GaP in #216, (111) ISF, 2% in-plane biaxial tension (strain), periodic images 44 Å apart by HSE06 on r2SCAN geometries (remark: not checked against measurements) -> theoretical reference band gap, defect-free bulk 1.994 eV
ZnO in #186, I1 stacking fault on (0001), periodic images 50 Å apart by HSE06 on r2SCAN geometries -> theoretical reference band gap, defect-free bulk 2.544 eV
SiC in #216, four-layer ABAB-stacked (hexagonal) inclusion on (111), both boundaries taken together, periodic images 55 Å apart by TASK on r2SCAN geometries (remark: not checked against measurements) -> theoretical reference band gap, defect-free bulk 1.994 eV
InSb in #216, coherent (111) twin boundary, rotation twin, +2% biaxial in-plane strain (tension positive), recurring with a period of 34 Å by DFT-r2SCAN (remark: not checked against measurements) -> theoretical reference band gap, defect-free bulk 0.207 eV
BeO in #186, IDB*-type inversion domain boundary on the (101̄0) plane, 3% compressive strain normal to the plane, including the work done against the constant normal stress, periodic repeat of 30 Å by HSE06 on r2SCAN geometries (remark: not checked against measurements) -> theoretical reference band gap, defect-free bulk 9.790 eV
PbTe in Fm-3m, coherent twin boundary through the cations on (111), repeated every 30 Å by DFT-r2SCAN (remark: not checked against measurements) -> theoretical reference band gap, defect-free bulk 1.092 eV
Ge in #194, T2-type planar fault (I3) lying on (0001), periodic images 53 Å apart by HSE06 on r2SCAN geometries -> theoretical reference band gap, defect-free bulk 0.397 eV
ZnS in #216, coherent (111) twin boundary, rotation-type twin, boundary-to-boundary separation 34 Å by HSE06 on r2SCAN geometries (remark: not checked against measurements) -> theoretical reference band gap, defect-free bulk 3.376 eV
AlAs in F-43m, extrinsic stacking fault on (111), repeated every 52 Å by DFT-r2SCAN (remark: not checked against measurements) -> theoretical reference band gap, defect-free bulk 1.812 eV
AlSb in F-43m, intrinsic stacking fault on (111), under 2% compressive biaxial strain in the plane, repeated every 50 Å by HSE06 on r2SCAN geometries (remark: not checked against measurements) -> theoretical reference band gap, defect-free bulk 1.582 eV
BeTe in #216, four-layer ABAB-stacked (hexagonal) inclusion on (111), both boundaries taken together, periodic images 52 Å apart by HSE06 on r2SCAN geometries (remark: not checked against measurements) -> theoretical reference band gap, defect-free bulk 2.690 eV
InAs in #216, shifted antiphase boundary (APB) on the (110) plane, rigidly shifted along the boundary plane from the ideal structure, periodicity 30 Å by HSE06 on r2SCAN geometries (remark: not checked against measurements) -> theoretical reference band gap, defect-free bulk 0.345 eV
InP in #186, T2-type planar fault (I3) lying on (0001), periodic images 55 Å apart by HSE06 on r2SCAN geometries -> theoretical reference band gap, defect-free bulk 1.416 eV
GaAs in #216, (111) ISF, 2% biaxial compressive strain in the plane, periodic repeat of 46 Å by HSE06 on r2SCAN geometries (remark: not checked against measurements) -> theoretical reference band gap, defect-free bulk 1.505 eV
Si in #227, (111) ISF, periodic images 44 Å apart by HSE06 on r2SCAN geometries -> theoretical reference band gap, defect-free bulk 1.139 eV
ZnSe in #216, (111) ISF, periodic images 46 Å apart by TASK on r2SCAN geometries (remark: not checked against measurements) -> theoretical reference band gap, defect-free bulk 2.937 eV
AlN in #186, four-layer cubic inclusion on (0001), both boundaries taken together, periodic images 55 Å apart by TASK on r2SCAN geometries (remark: not checked against measurements) -> theoretical reference band gap, defect-free bulk 5.904 eV
GaSb in #216, (111) ISF, 3% compressive strain normal to the plane, including the work done against the constant normal stress, periodic repeat of 48 Å by TASK on r2SCAN geometries (remark: not checked against measurements) -> theoretical reference band gap, defect-free bulk 0.718 eV
CdS in F-43m, intrinsic stacking fault on (111), repeated every 47 Å by HSE06 on r2SCAN geometries -> theoretical reference band gap, defect-free bulk 2.108 eV